LiZnN (space group F-43m) by r2SCAN meta-GGA → bulk modulus 129 GPa
Ag5 In1 Sr1 (space group I-4m2) by r2SCAN meta-GGA → Sr 4d contribution to N(EF) in states per eV per Sr atom 0.70, Ag 4d contribution to N(EF) in states per eV per Ag atom 0.043, In 5s contribution to N(EF) in states per eV per In atom 0.095, In 5p contribution to N(EF) in states per eV per In atom 0.54
La2SnO2 (space group I4/mmm) by r2SCAN meta-GGA → bulk modulus 57 GPa
UO2F2 (space group R-3m) by r2SCAN shifted to the HSE06 gap + SOC → refractive index n (λ → ∞) 1.68, high-frequency dielectric constant ε∞ 2.82, RI at 589 nm 1.70, zero-frequency electronic birefringence Δn(0) 0.299, Δn(589 nm) 0.306, Abbe number Vd 58
RbOsO3 (space group P63/mmc) by HSE06 hybrid DFT → computed E_gap 2.11 eV
O8 P2 Sr1 Te1 (space group P2_1/c) by r2SCAN meta-GGA → energy separation ΔE to the next valence band 0.00 eV
Al1 Fe1 La2 (space group Cm) by r2SCAN meta-GGA → electric field gradient Vzz at Fe -5.71 ×10²¹ V/m², Fe quadrupolar asymmetry parameter ηQ 0.44, electric field gradient Vzz at Al -3.50 ×10²¹ V/m², Al quadrupolar asymmetry parameter ηQ 0.37, abs(CQ) for Al 12.4 MHz, Al NQR frequency ν_NQR (highest line) 3.63 MHz
Ba1 O6 Sb1 Te1 (space group P312) by r2SCAN meta-GGA → mean Bader atomic volume of barium 26.5 Å3, mean Bader atomic volume of antimony 9.4 Å3, mean Bader atomic volume of tellurium 11.7 Å3, mean Bader atomic volume of oxygen 16.7 Å3